crystal  symmetry  case  theory  remark  formation energy [eV]
FeTl3Cl5  Fmmm  neutral Tl monovacancy (V_Tl) (14-fold site), 36-atom host supercell, chemical potentials taken from the elemental phases  HSE06  doubtful: it includes the strain energy of another functional's geometry  2.20
Rh2BaB2  I4/mmm  neutral Rh monovacancy (V_Rh), 25-atom host supercell, chemical potentials taken from the elemental phases  r2SCAN  -  3.91
Al2PtHf6  P-62m  neutral Hf monovacancy (V_Hf) (12-fold site), 27-atom host supercell, chemical potentials taken from the elemental phases  LDA  doubtful: it includes the strain energy of another functional's geometry  3.54
ordered InP0.375As0.625  P3m1  neutral As monovacancy (V_As) (site 2 of 5), 48-atom host supercell, chemical potentials taken from the elemental phases  LDA  doubtful: it includes the strain energy of another functional's geometry  2.52